Q: What does r²SCAN give for LiMgCuGa (space group F-43m) (spin-orbit: if heavy)?
A: The electrical resistivity of a square nanowire 8 nm wide at room temperature (r2SCAN, with any SOC correction) is 17.8 μΩ-cm.

Q: What does r²SCAN give for Ti2CH2 (space group P3m1)?
A: The electrical resistivity of a square nanowire 8 nm wide at room temperature (r2SCAN, with any SOC correction) is 39.9 μΩ-cm, the electron Drude lifetime τD at room temperature from r2SCAN, with spin–orbit correction if any is 25.0 fs, the electron-phonon resistivity at 77 K in the Ziman approximation is 0.78 μΩ-cm, the r2SCAN plasma energy including any spin-orbit correction is 3.43 eV, the phonon-limited TCR at room temperature (r2SCAN, including any SOC correction) is 0.528 % per K and the maximum-to-minimum directional resistivity ratio from r2SCAN with any spin-orbit coupling correction is 1.00.

Task: estimate the r²SCAN result for CoNi2Ga2Ge (space group Cmcm).
Answer: electrical resistivity of a square nanowire 8 nm wide at room temperature (r2SCAN, with any SOC correction) 5.9 μΩ-cm, electron Drude lifetime τD at room temperature from r2SCAN, with spin–orbit correction if any 23.9 fs, ρph(77 K) from Ziman's formula (r2SCAN, with any SOC correction) 1.20 μΩ-cm, r2SCAN plasma energy including any spin-orbit correction 4.95 eV, phonon-limited TCR at room temperature (r2SCAN, including any SOC correction) 0.368 % per K and maximum-to-minimum directional resistivity ratio from r2SCAN with any spin-orbit coupling correction 13.47

Q: What does r²SCAN give for Li3Co4Si8 (space group Pm-3m) (spin-orbit: if heavy)?
A: The electrical resistivity of a square nanowire 8 nm wide at room temperature (r2SCAN, with any SOC correction) is 34.7 μΩ-cm.

Q: What does r²SCAN give for Ni4GeSi3 (space group Pm) (spin-orbit: if heavy)?
A: The electrical resistivity of a square nanowire 8 nm wide at room temperature (r2SCAN, with any SOC correction) is 17.4 μΩ-cm.

Q: What does r²SCAN give for YNiGa2 (space group Cmcm) (spin-orbit: if heavy)?
A: The electrical resistivity of a square nanowire 8 nm wide at room temperature (r2SCAN, with any SOC correction) is 25.1 μΩ-cm.

Task: estimate the r²SCAN result for CaGaC3 (space group R-3m) (spin-orbit: if heavy).
Answer: electrical resistivity of a square nanowire 8 nm wide at room temperature (r2SCAN, with any SOC correction) 21.6 μΩ-cm

Q: What does r²SCAN give for SrAgAl3 (space group I4mm) (spin-orbit: if heavy)?
A: The electrical resistivity of a square nanowire 8 nm wide at room temperature (r2SCAN, with any SOC correction) is 25.8 μΩ-cm.

Q: What does r²SCAN give for Y4N3 (space group R-3m)?
A: The electrical resistivity of a square nanowire 8 nm wide at room temperature (r2SCAN, with any SOC correction) is 42.9 μΩ-cm, the electron Drude lifetime τD at room temperature from r2SCAN, with spin–orbit correction if any is 20.2 fs, the ρph(77 K) from Ziman's formula (r2SCAN, with any SOC correction) is 2.29 μΩ-cm, the r2SCAN plasma energy including any spin-orbit correction is 2.84 eV, the phonon-limited TCR at room temperature (r2SCAN, including any SOC correction) is 0.436 % per K and the resistivity anisotropy ρ_max/ρ_min is 5.99.

Q: What does r²SCAN give for CaAg4Al8Si (space group P4mm)?
A: The electrical resistivity of a square nanowire 8 nm wide at room temperature (r2SCAN, with any SOC correction) is 26.4 μΩ-cm, the electron Drude lifetime τD at room temperature from r2SCAN, with spin–orbit correction if any is 12.5 fs, the ρph(77 K) from Ziman's formula (r2SCAN, with any SOC correction) is 2.22 μΩ-cm, the r2SCAN plasma energy including any spin-orbit correction is 4.85 eV, the phonon-limited TCR at room temperature (r2SCAN, including any SOC correction) is 0.380 % per K and the resistivity anisotropy ρ_max/ρ_min is 3.95.

Task: estimate the r²SCAN result for YPd5Zn2 (space group I4/mmm) (spin-orbit: if heavy).
Answer: electrical resistivity of a square nanowire 8 nm wide at room temperature (r2SCAN, with any SOC correction) 28.8 μΩ-cm

Task: estimate the r²SCAN result for Y4C2F (space group Imma).
Answer: electrical resistivity of a square nanowire 8 nm wide at room temperature (r2SCAN, with any SOC correction) 59.3 μΩ-cm, electron Drude lifetime τD at room temperature from r2SCAN, with spin–orbit correction if any 11.9 fs, ρph(77 K) from Ziman's formula (r2SCAN, with any SOC correction) 6.03 μΩ-cm, Drude plasma frequency calculated with r2SCAN 2.86 eV, phonon-limited TCR at room temperature (r2SCAN, including any SOC correction) 0.401 % per K and maximum-to-minimum directional resistivity ratio from r2SCAN with any spin-orbit coupling correction 1.67

Q: What does r²SCAN give for Nb9O8N (space group P4/mmm) (spin-orbit: if heavy)?
A: The electrical resistivity of a square nanowire 8 nm wide at room temperature (r2SCAN, with any SOC correction) is 42.1 μΩ-cm.

Task: estimate the r²SCAN result for Ti3NbN4 (space group Pm-3m).
Answer: electrical resistivity of a square nanowire 8 nm wide at room temperature (r2SCAN, with any SOC correction) 30.2 μΩ-cm, electron Drude lifetime τD at room temperature from r2SCAN, with spin–orbit correction if any 2.7 fs, electron-phonon resistivity at 77 K in the Ziman approximation 3.21 μΩ-cm, r2SCAN plasma energy including any spin-orbit correction 8.38 eV, phonon-limited TCR at room temperature (r2SCAN, including any SOC correction) 0.391 % per K and maximum-to-minimum directional resistivity ratio from r2SCAN with any spin-orbit coupling correction 1.00

Q: What does r²SCAN give for Sc3H2S2 (space group R-3m) (spin-orbit: if heavy)?
A: The electrical resistivity of a square nanowire 8 nm wide at room temperature (r2SCAN, with any SOC correction) is 40.3 μΩ-cm.

Task: estimate the r²SCAN result for ScAl2B6 (space group P6/mmm) (spin-orbit: if heavy).
Answer: electrical resistivity of a square nanowire 8 nm wide at room temperature (r2SCAN, with any SOC correction) 18.1 μΩ-cm